[transition-state theory on PBEsol with r2SCAN+rVV10's prefactor] single Mo adatom on the Cu(111) surface alloy with 25 at.% In in the outermost layer (remark: not checked against measurements; functionals disagree on its spin; the added element's arrangement is assumed; the prefactor is assumed, and may be tenfold off): exchange frequency per pathway with a surface atom at 25 °C = 0.00048 s⁻¹, exchange frequency per pathway with a surface atom at 100 °C = 0.65 s⁻¹, exchange frequency per pathway with a surface atom at 250 °C = 2400 s⁻¹, exchange frequency per pathway with a surface atom at 400 °C = 230000 s⁻¹